formula, space group, theory, result
KSn2Se4, No. 8, r2SCAN+rVV10, elastic constant (C46) -1.4 GPa
YPt2Cu, No. 123, r2SCAN, elastic constant (C11) 220 GPa; elastic constant (C12) 124 GPa; elastic constant (C13) 119 GPa; elastic constant (C33) 247 GPa; elastic constant (C44) 59.3 GPa; elastic constant (C66) 83.7 GPa
KAg3Se2, No. 12, r2SCAN, elastic constant (C46) 6.8 GPa
Sc2MgHf, No. 123, r2SCAN, elastic constant (C11) 128 GPa; elastic constant (C12) 11.9 GPa; elastic constant (C13) 50.9 GPa; elastic constant (C33) 81.5 GPa; elastic constant (C44) 67.0 GPa; elastic constant (C66) 16.4 GPa
HfTi5C4, No. 12, r2SCAN, elastic constant (C11) 399 GPa; elastic constant (C12) 86.9 GPa; elastic constant (C13) 82.2 GPa; elastic constant (C22) 403 GPa; elastic constant (C23) 96.4 GPa; elastic constant (C33) 310 GPa
C14H12F2MnO6, P21/c, r2SCAN+rVV10, elastic constant (C46) 1.2 GPa
ScHfIrPd, F-43m, r2SCAN, elastic constant (C11) 204 GPa; elastic constant (C12) 155 GPa; elastic constant (C44) 63.3 GPa
C16H12CoN2O6, No. 14, r2SCAN+rVV10, elastic constant (C11) 54.5 GPa; elastic constant (C12) 18.9 GPa; elastic constant (C13) 27.4 GPa; elastic constant (C22) 31.1 GPa; elastic constant (C23) 18.1 GPa; elastic constant (C33) 34.1 GPa
Sr2MnPt7P3, I-4m2, r2SCAN, elastic constant (C11) 223 GPa; elastic constant (C12) 107 GPa; elastic constant (C13) 123 GPa; elastic constant (C33) 236 GPa; elastic constant (C44) 73.1 GPa; elastic constant (C66) 40.8 GPa
Eu2P3O10, No. 8, r2SCAN, elastic constant (C11) 148 GPa; elastic constant (C12) 51.8 GPa; elastic constant (C13) 56.3 GPa; elastic constant (C22) 141 GPa; elastic constant (C23) 50.3 GPa; elastic constant (C33) 131 GPa
La4YIn, P21/m, r2SCAN, elastic constant (C46) 4.6 GPa
LaAg3Au, No. 11, r2SCAN, elastic constant (C11) 106 GPa; elastic constant (C12) 65.2 GPa; elastic constant (C13) 85.6 GPa; elastic constant (C22) 113 GPa; elastic constant (C23) 64.6 GPa; elastic constant (C33) 105 GPa
NaP, No. 19, r2SCAN, elastic constant (C44) 10.5 GPa; elastic constant (C55) 24.6 GPa; elastic constant (C66) 8.9 GPa
olivine Fe2GeS4, -, r2SCAN, elastic constant (C44) 23.2 GPa; elastic constant (C55) 28.1 GPa; elastic constant (C66) 23.9 GPa
C6H4N2S3, No. 9, r2SCAN+rVV10, elastic constant (C46) 1.4 GPa
CoGa2TeO8, No. 65, r2SCAN+U, elastic constant (C11) 562 GPa; elastic constant (C12) 34.4 GPa; elastic constant (C13) 137 GPa; elastic constant (C22) 289 GPa; elastic constant (C23) 141 GPa; elastic constant (C33) 497 GPa